Simulation summary

crystal  space group  system  lab value  functional  remark  formation energy from the elements [eV per atom]
Rh$_2$AgIr$_4$  Amm2, #38  -  -  r²SCAN  -  0.18
CrNbS$_5$  P2$_1$/m, #11  nanosheet, 1L  -  HSE06  doubtful: it includes the strain energy of another functional's geometry  -0.86
LiNbWO6  P-421m  -  -  PBEsol  -  -2.46
TiCeGe  P4/nmm, #129  -  -  MS-PBEl  doubtful: it includes the strain energy of another functional's geometry  -0.60
V$_2$Sc$_2$GeSi  P4mm, #99  -  -  PBEsol  -  -0.67
Pb$_3$O$_4$ (red lead)  P4$_2$/mbc, #135  -  formation enthalpy = -176 kcal/mol (298 K)  TM  doubtful: it includes the strain energy of another functional's geometry  -1.12
BaIrSnGe  P4/nmm  -  -  HSE06  doubtful: it includes the strain energy of another functional's geometry  -0.60
AlGa$_8$Ni$_6$  R-3, #148  -  -  PBEsol  -  -0.48
BiRh$_2$La$_2$  P4/mbm, #127  -  -  PBEsol  -  -0.74
Y$_3$PTe$_2$  P-3m1, #164  -  -  r²SCAN  -  -1.72
Cd$_8$SeTe$_7$  R3m, #160  -  -  optB86b-vdW  doubtful: it includes the strain energy of another functional's geometry  -0.39
Zn3PbS4  Pm-3m  -  -  PBEsol  -  -0.40